First-principles data

Formula & Symmetry & System & Theory & Remark & Average outward displacement of the defect's nearest neighbors [Å] & Largest host-atom relaxation distance [Å] \\
\hline
tetragonal Mg$_{2}$Y$_{3}$ & No. 123 & neutral antisite yttrium on the magnesium sublattice (Y$_{Mg}$) (site 1 of 2), 40-atom cell & DFT-r2SCAN & - & 0.109 & 0.174 \\
monoclinic Mg$_{3}$Cd$_{3}$S$_{5}$Te & No. 8 & neutral vacancy on the magnesium sublattice (V$_{Mg}$) (next to 4 S), 36-atom cell & DFT-r2SCAN & - & 0.046 & 0.141 \\
tetragonal SrRuIrGa$_{2}$ & No. 119 & neutral antisite ruthenium on the iridium sublattice (Ru$_{Ir}$), 25-atom cell & DFT-r2SCAN & - & -0.001 & 0.034 \\
monoclinic NbW$_{3}$S$_{3}$Se$_{5}$ & No. 6 & neutral vacancy on the selenium sublattice (V$_{Se}$) (site 4 of 5), 24-atom cell & r2SCAN+rVV10 & - & -0.176 & 0.214 \\
trigonal Ac$_{2}$PH$_{2}$Br & No. 164 & neutral vacancy on the phosphorus sublattice (V$_{P}$), 24-atom cell & DFT-r2SCAN & - & -0.025 & 0.089 \\
rhombohedral Pd$_{3}$AgSe$_{6}$ & No. 146 & neutral antisite selenium on the palladium sublattice (Se$_{Pd}$) (site 2 of 3), 40-atom cell & DFT-r2SCAN & - & 0.112 & 0.148 \\
Ti5C3P2 & R-3m & neutral C vacancy (site 1 of 2), 40-atom cell & DFT-r2SCAN & - & 0.072 & 0.074 \\
monoclinic Sn$_{2}$Ge$_{4}$SeTe$_{5}$ & No. 6 & neutral vacancy on the tellurium sublattice (V$_{Te}$) (site 5 of 5), 48-atom cell & DFT-r2SCAN & - & -0.654 & 3.327 \\
hexagonal TaWS$_{4}$ & No. 187 & neutral vacancy on the sulfur sublattice (V$_{S}$) (next to 3 W), 24-atom cell & r2SCAN+D3(BJ) & - & -0.032 & 0.036 \\
tetragonal ScGa$_{2}$AlN$_{4}$ & No. 115 & neutral vacancy on the gallium sublattice (V$_{Ga}$), 32-atom cell & DFT-r2SCAN & doubtful: the cell, or its vacuum, may be too small for this result & 0.529 & 0.882 \\
La2PdZnO6 & R-3 & neutral La vacancy, 30-atom cell & DFT-HSE06 & - & 0.125 & 0.186 \\
trigonal Sn$_{3}$Ge$_{7}$Si$_{2}$ & No. 156 & neutral antisite germanium on the tin sublattice (Ge$_{Sn}$) (next to 1 Si and 3 Sn), 36-atom cell & DFT-r2SCAN & - & -0.149 & 0.162 \\
trigonal Ta$_{3}$W$_{2}$Mo$_{4}$ & No. 164 & neutral vacancy on the molybdenum sublattice (V$_{Mo}$) (next to 1 Mo, 4 Ta and 3 W), 36-atom cell & DFT-r2SCAN & - & -0.054 & 0.141 \\
In2GaAlN4 & P-42m & neutral Ga vacancy, 32-atom cell & DFT-r2SCAN & - & 0.338 & 0.339 \\
tetragonal YPt$_{5}$As & No. 123 & neutral antisite platinum on the arsenic sublattice (Pt$_{As}$), 28-atom cell & DFT-r2SCAN & - & 0.066 & 0.066 \\
cubic Pt$_{7}$Ge & No. 225 & neutral vacancy on the germanium sublattice (V$_{Ge}$), 32-atom cell & DFT-r2SCAN & - & -0.047 & 0.047 \\